{"compound": "SrNiGe", "space_group": "Pnma, #62", "method": "r²SCAN", "enthalpy of formation [eV per atom]": -0.55}
{"compound": "USb2O6", "space_group": "C2/m, #12", "method": "r²SCAN", "enthalpy of formation [eV per atom]": -2.25}
{"compound": "Cu5ScS4", "space_group": "P2/m", "method": "r²SCAN", "enthalpy of formation [eV per atom]": -0.69}
{"compound": "AcF3 (actinium fluoride)", "space_group": "P6_3/mmc, #194", "method": "r²SCAN", "enthalpy of formation [eV per atom]": -4.57}